Calculated properties

According to r2SCAN+rVV10, the reaction Si-H* + Hf(NMe2)4 → Si-NMe2* + HfH(NMe2)3 (Hf(NMe2)4 = tetrakis(dimethylamido)hafnium) on β-Si3N4(0001) with 6.0 Si-H and 6.0 NH per nm² (1.50 nm² cell) has a Si–N separation at the saddle point for the bond that forms of 1.91 Å, a Hf–H separation at the saddle point for the bond that forms of 2.02 Å, a dTS(Si–H) of the bond cleaved in the reaction of 2.27 Å and a lower bound for the imaginary normal-mode frequency of the first-order saddle point of 181 cm^-1.